DFT results

Ba<sub>2</sub>Sb (space group I4/mmm) by r2SCAN+rVV10 -> NN Ba–Sb separation 3.52 Å
Ca2TiO(PO4)2 (space group Cc) by r2SCAN meta-GGA -> NN P–O separation 1.51 Å, NN Ti–O separation 1.75 Å, NN Ca–O separation 2.39 Å
CeMnON (space group Pmc2<sub>1</sub>) by r2SCAN meta-GGA -> NN Mn–N separation 1.99 Å, NN Mn–O separation 2.02 Å, NN Ce–O separation 2.30 Å
MgSnTe<sub>2</sub> (space group P3m1) by r2SCAN+rVV10 -> NN Mg–Te separation 2.79 Å, NN Sn–Te separation 3.02 Å
Ra<sub>2</sub>MgNpO<sub>6</sub> (space group Fm-3m) by r2SCAN meta-GGA -> NN Np–O separation 2.08 Å, NN Mg–O separation 2.16 Å, NN Ra–O separation 3.00 Å
C5H5BO4 (space group P21/c) by r2SCAN+rVV10 -> NN H–O separation 0.98 Å, NN C–H separation 1.08 Å, NN C–O separation 1.23 Å, nearest-neighbour spacing d(C–C) 1.35 Å, NN B–O separation 1.36 Å
MnPtAu<sub>6</sub> (space group C2/m) by r2SCAN meta-GGA -> nearest-neighbour spacing d(Au–Au) 2.85 Å, NN Mn–Au separation 2.86 Å, NN Pt–Au separation 2.88 Å
Ag<sub>3</sub>InF<sub>8</sub> (space group P1) by r2SCAN meta-GGA -> NN In–F separation 2.03 Å, NN Ag–F separation 2.11 Å
C<sub>7</sub>H<sub>4</sub>FeN<sub>2</sub>O<sub>6</sub> (space group Pna2<sub>1</sub>) by r2SCAN+rVV10 -> NN O–H separation 1.00 Å, NN C–H separation 1.08 Å, NN C–O separation 1.24 Å, NN C–N separation 1.33 Å, NN Fe–O separation 2.03 Å
KAlS<sub>4</sub> (space group P-1) by r2SCAN+rVV10 -> nearest-neighbour spacing d(S–S) 2.06 Å, NN Al–S separation 2.24 Å, NN K–S separation 3.18 Å
Y<sub>3</sub>InC<sub>3</sub> (space group Pmma) by r2SCAN meta-GGA -> nearest-neighbour spacing d(C–C) 1.32 Å, NN In–C separation 2.31 Å, NN Y–C separation 2.35 Å
SrAgCu<sub>2</sub>F<sub>8</sub> (space group I-4) by r2SCAN+U -> NN Cu–F separation 1.87 Å, NN Ag–F separation 2.22 Å, NN Sr–F separation 2.36 Å